* Be2Mg3Se4Te (R3m, #160): PET-OMat-S (machine-learned potential) bulk modulus 49 GPa
* NbMo15 intermetallic (Pm-3m, #221): PET-OMAD-S (machine-learned potential) bulk modulus 252 GPa
* Co8Ru intermetallic (I4/mmm, #139): DFT-PBEsol bulk modulus 220 GPa
* Ti5Ru4Al intermetallic (P4/mmm, #123): MACE-MPA-0 (machine-learned potential) bulk modulus 184 GPa
* Y5As (yttrium arsenide) (R-3m, #166): SevenNet-l3i5 (machine-learned potential) bulk modulus 46 GPa
* Hf4ZrS6Se4 (P3m1): PET-OMat-S+D3(BJ) (machine-learned potential) bulk modulus 41 GPa
* HfTaAl intermetallic (P63/mmc, #194): DFT (r2SCAN) bulk modulus 151 GPa
* W2Ir3Ru3 (P-3m1), on the lattice of Nb2Ir3Ru3: DFT-PBEsol bulk modulus 321 GPa
* C2H8Cl2N4Se2Zn (P-1, #2): rVV10 bulk modulus 12 GPa
* face-centered cubic Rn, initial structure: fcc: PET-MAD-S 1.6+D3(BJ) (machine-learned potential) bulk modulus 3 GPa
* ordered Sc0.25Al0.75N (P-43m, #215): DFT (LDA) bulk modulus 193 GPa
* Sc3Ir2Ag3 (P-62m): hybrid DFT (HSE06) bulk modulus 109 GPa